First-principles data

- gas-phase dissociation SnH3Et⁻ → SnH3⁻ + C2H5: ωB97M-V//ωB97X-D3(BJ) (remark: not checked against measurements; the ion is at best metastable) 0 K dissociation energy 0.26 eV
- Ge–O bond cleavage in Ge(OH)3-OSiH3 (a cluster model of SiGe oxide) by aqueous OH⁻, microsolvated by 3 extra waters, 1 mol/L etchant, associative route: r2SCAN-D4/SMD//B3LYP-D4 (remark: this method missed its lab check) activation free energy at 25 °C (largest rise from the reactants or any earlier minimum) 25.9 kJ mol⁻¹, log10 of the Eyring rate constant per bond (s⁻¹) at 25 °C and 1 M etchant 8.3
- aluminum-doped ZrO2 in the polar Pca2_1 phase, Al on 6.25% of cation sites with compensating V_O on 1.56% of O sites, (001) film, εxx = εyy = -1%, single SQS cell (Zr30Al2O63): DFT-r2SCAN (remark: not checked against measurements) lattice parameter a 5.223 Å, b-axis lattice parameter 5.004 Å, lattice parameter c 5.112 Å
- zinc-blende GaAs, substitutional Zr on the Ga site, defect charge +1, carrier-phonon scattering not included: r2SCAN + T-matrix and Boltzmann transport (remark: this method missed its lab check on dopants that give free carriers; the defect's scattering is probably a little low) number density of defects degrading the 300 K lattice thermal conductivity by 10% 9e+18 cm^-3, number density of defects degrading the 300 K lattice thermal conductivity by 50% 1.5e+20 cm^-3
- zinc-blende AlP in F-43m, substitutional Zn on the Al site, net charge -1 e: PBEsol (partly with r2SCAN force constants) + T-matrix (remark: not checked against measurements; the defect's scattering is probably a little low; a weak resonance can come from the cell's size) resonant frequency of phonon–defect scattering 2.7 THz
- Si(100)-(2×1) with one OH and one H on each dimer, all OH on the same side of the dimer row, after replacing 0.8 OH per nm² by F, cell area 1.18 nm²: r2SCAN+rVV10 initial mean Bader charge of surface Si later bonded to 1 added F 0.88 e, Q_Bader (mean, after modification) of surface Si bonded to 1 added F 0.78 e, avg. Si-Si back bond length, surface before modification, intact bonds, surface Si with 1 added F 2.380 Å, mean Si–Si back-bond length after modification, intact back bonds of surface Si bonded to 1 added F 2.376 Å
- Si0.5Ge0.5(100)-(2×1) precovered with 1 ML Cl (one per dimer atom), after adsorptive uptake of 19.6 O/nm², cell area 1.23 nm²: HSE06//r2SCAN+rVV10 (remark: a rebuilt layer, which a real surface needn't reach; one random arrangement of the alloy; r2SCAN+rVV10 missed its lab check on level shifts) valence band maximum of the slab's upper half relative to vacuum -5.98 eV, lowest unoccupied state in the upper half of the slab, referenced to the vacuum level -4.46 eV
- gas-phase dissociative ionization e⁻ + SeCl(OiPr) → SeCl + OiPr⁺ (rearranged) + 2 e⁻: r2SCAN-D4//ωB97X-D3(BJ) (remark: not checked against measurements) thermodynamic energy threshold E_thr at 0 K 7.96 eV